Computed values

near-interfacial V_O defect with one Se atom added, a-SiO₂ on a-InGaZnO₄, 0.8 Å into the amorphous InGaZnO4 from interface 1 / r²SCAN (remark: one site in one model; not checked against measurements) / binding energy (positive if bound) relative to a free Se atom (charge +1 before and after): 3.17 eV / binding energy (positive if bound) relative to a free Se atom (charge 0 before and after): 4.04 eV